When the reaction Mo(CO)3(cht·H)* + H2 → Mo(CO)2(cht·H)(H2)* + CO on methylated amorphous SiO2 (a model of SiOCH), with 2.8 Si-CH3 and 1.4 OH per nm², carrying the product of O-H* + Mo(cht)(CO)3 → O-Mo(CO)3(cht·H)* (in-plane cell area 1.45 nm²) is calculated with r²SCAN+rVV10 (remark: not checked against measurements; an unconfirmed saddle; one patch of a glass that a learned potential made; the ligand could probably leave far faster unaided; the precursor's own reaction is doubtful; the slab may have a lower form), the barrier height measured from the adsorbed state is 0.96 eV and the transition-state energy referenced to the reactants at infinite separation is 0.89 eV.
We ran r²SCAN+rVV10 on MoCl5 adsorbed on a full inhibitor layer of butanal (bound by butanal → C4H7O* + ½ H2; 6.1 per nm²) on bare Co(0001) (1.47 nm² cell) (remark: not checked against measurements; the adsorbed precursor is ionized, so this holds only at about one per cell) and found that its adsorption energy for molecular (undissociated) adsorption, negative if favourable is -1.22 eV.